Calculations on In3O2F5 (Pnma) with r2SCAN meta-GGA yield a V_zz at the O nucleus of -2.32 ×10²¹ V/m², a η_Q(O) of 0.85, a modulus of the oxygen nuclear quadrupole coupling e²Qq/h of 1.43 MHz and a highest NQR transition frequency for O of 0.389 MHz.
Calculations on PuMn2O6 (Pnnm) with r²SCAN+U yield an electron occupation of the 2p subshell per oxygen atom of 4.7 and a band center ε_2p − E_VBM of occupied O states of -3.74 eV.
Calculations on ZnO2Cl2 (P-1) with r²SCAN+rVV10 yield a magnetic moment per atom of 0.00 μB/atom.
Calculations on Sn2AgLiBr6 (R3) with r²SCAN+rVV10 yield an in-plane (ab) electron effective mass of 1.2 m_0 and a c-axis electron effective mass of 1.1 m_0.
With r2SCAN meta-GGA, we obtain for CuNi2V (P4/mmm) a bare Drude plasma energy of 5.29 eV, a minimum principal-axis bare plasma energy ħω_p,min of 4.96 eV, a lowest-energy plasmon of 12.13 eV, a plasmonic FOM (−Re ε/Im ε) at 633 nm of 0.21, a total solar absorptance of an opaque surface of 33 % and a luminous transmittance of a 10 nm thick film of 17 %.
With r2SCAN meta-GGA, we obtain for Zn4RhNiLa2 (Amm2) a bulk modulus of 80 GPa.
With r2SCAN meta-GGA, we obtain for Pd2Y2Si3 (Cmcm) an Im ε_inter at ħω = 3 eV of 14 and an Im ε_inter at ħω = 5 eV of 8.8.
Calculations on Ir6MoTa (P-6m2) with r2SCAN meta-GGA yield a mean atoms-in-molecules (AIM) basin volume for Ta of 11.1 Å^3, a mean atoms-in-molecules (AIM) basin volume for Mo of 11.7 Å^3 and a mean atoms-in-molecules (AIM) basin volume for Ir of 15.7 Å^3.
With r²SCAN+rVV10, we obtain for Rb3Tl2InCl6 (C2/m) an energy above the convex hull of 53 meV atom⁻¹, a cohesive energy per atom of 3.15 eV atom⁻¹, a crystallographic density D_x of 4.09 g cm⁻³ and a formation energy per atom including spin-orbit coupling of -1.647 eV atom⁻¹.
Calculations on Tl3RbBr4 (Cmmm) with r²SCAN+rVV10 yield a mean atoms-in-molecules (AIM) basin volume for Rb of 28.4 Å^3, a mean atoms-in-molecules (AIM) basin volume for Tl of 33.6 Å^3 and a mean atoms-in-molecules (AIM) basin volume for Br of 41.5 Å^3.
With r2SCAN meta-GGA, we obtain for LiCuPuSe3 (Cmcm) a density of states effective mass for electrons of 8.9 m_0, a 300 K effective density of conduction-band states N_C of 6.7e+20 per cm³, an energy offset of the next same-spin conduction band of 0.00 eV, a hole effective mass m_h* of 4.2 m_0, a density of states effective mass of holes of 5.7 m_0 and an effective valence band density of states (300 K) of 3.4e+20 per cm³.
Calculations on SnNi2Tb2 (P4/mbm) with r2SCAN meta-GGA yield a shortest Ni–Ni bond length of 2.47 Å, a nearest-neighbour bond length d(Tb–Ni) of 2.81 Å and a nearest-neighbour bond length d(Ni–Sn) of 2.92 Å.
Calculations on Zn3Ni12W (P4/mmm) with r2SCAN meta-GGA yield an average W Bader charge of 0.87 e, an average Ni Bader charge of -0.15 e and an average Zn Bader charge of 0.31 e.
Calculations on SnGaMgS4 (Imma) with r2SCAN meta-GGA yield a resistivity–mean free path product along the worst axis of 48.8 ×10⁻¹⁶ Ω m².
Calculations on C26H46Si2 (P-1) with HSE06 hybrid DFT yield a calculated direct gap E_g^dir of 6.27 eV and a calculated fundamental gap including spin–orbit effects of 6.25 eV.
Calculations on WCrNiIr (Pmmm) with r2SCAN meta-GGA yield a T_C of 750 K, a T_MFA of 890 K, an asymptotic Curie temperature of 890 K and a total magnon bandwidth W_mag of 749 meV.